Calculated properties

r²SCAN+SOC run on (100)-oriented orthorhombic Ta3Pd surface (Cmmm, orthorhombic), 6.9 Å thick film finished: density of electronic states g(E) within roughly 0.2 eV on either side of the Fermi level = 1.094 states/eV per atom
PBEsol run on tetragonal Sc4TiIr5 (P4/mmm, tetragonal) (remark: doubtful) finished: density of electronic states g(E) within roughly 0.2 eV on either side of the Fermi level = 0.434 states/eV per atom
PBEsol run on Ti2Rh3Cu, (10-10) film, about 7 Å thick ({211} on the underlying cubic axes), with Ag for the outermost Cu finished: density of electronic states g(E) within roughly 0.2 eV on either side of the Fermi level = 0.818 states/eV per atom
HSE06 run on Hf3RhPd2Al3 (P-62m) finished: density of electronic states g(E) within roughly 0.2 eV on either side of the Fermi level = 0.416 states/eV per atom
LDA run on (0001)-oriented rhombohedral Zn4Al surface (R-3m, rhombohedral), 10.9 Å thick film finished: density of electronic states g(E) within roughly 0.2 eV on either side of the Fermi level = 0.324 states/eV per atom
BEEF-vdW run on (100)-oriented monoclinic Ni3Cu4 surface (C2/m, monoclinic), 4.1 Å thick film finished: density of electronic states g(E) within roughly 0.2 eV on either side of the Fermi level = 1.141 states/eV per atom, spin polarization ratio near the Fermi energy = -47.74 %, largest single-site spin moment (m_max) = 0.365 μ_B
HSE06 run on Ca2AgCu2 (C2/c), (010) surface, 11.1 Å film finished: density of electronic states g(E) within roughly 0.2 eV on either side of the Fermi level = 0.430 states/eV per atom
PBEsol run on (010)-oriented orthorhombic Ta3Mo2Rh surface (Cmmm, orthorhombic), 20.1 Å thick film finished: density of electronic states g(E) within roughly 0.2 eV on either side of the Fermi level = 0.711 states/eV per atom
MS0 run on (010)-oriented orthorhombic Ag2AsSe3 surface (Imm2, orthorhombic), 12.0 Å thick film finished: density of electronic states g(E) within roughly 0.2 eV on either side of the Fermi level = 0.384 states/eV per atom
r²SCAN run on (11-20)-oriented rhombohedral La3Pd2Ag surface (R-3c, rhombohedral), 3.8 Å thick film (remark: doubtful: the cell's symmetry or starting geometry may have kept it from a lower structure) finished: density of electronic states g(E) within roughly 0.2 eV on either side of the Fermi level = 0.834 states/eV per atom
r²SCAN run on (111)-oriented cubic NbRh3 surface (Pm-3m, cubic), 6.7 Å thick film finished: density of electronic states g(E) within roughly 0.2 eV on either side of the Fermi level = 0.986 states/eV per atom
r²SCAN+rVV10 run on (11-20)-oriented hexagonal CaLaNi4Ge2 surface (P-6m2, hexagonal), 6.1 Å thick film (remark: doubtful) finished: density of electronic states g(E) within roughly 0.2 eV on either side of the Fermi level = 0.613 states/eV per atom